Task: estimate the r²SCAN ΔSCF on r²SCAN+rVV10 geometries result for a surface Hf atom (bonded to 6 O, and to O of the adsorbate; 1.8 Å below the adsorbate-free surface's top heavy atom) beside intact adsorbed EtOH on hydroxylated monoclinic HfO2(-111), with 2.3 terminal OH and 2.3 bridging OH per nm² (coverage 0.76 per nm²) (remark: its lab check passed, but had no case like this; its calibration, in a metal, may not carry over; less sure for a transition metal in a compound).
Answer: Hf 4f7/2 XPS binding energy referred to the vacuum level of the surface before adsorption and calibrated to a single measured peak 21.49 eV